First-principles data

## polar tetragonal (P4mm) KNbO3(001) slab between the (001) faces of two short-circuited rhodium electrodes, 16 cation planes, NbO2/KO terminated (bottom/top), fcc Rh electrodes strained to the film, abrupt monodomain model, P pointing toward the top interface
r2SCAN+rVV10 results
remark: not checked against measurements
perpendicular strain ε_⊥ at the centre of the film, measured from bulk with the same in-plane lattice: -0.1 %
avg. out-of-plane polar cation–anion offset (bulk): 0.14 Å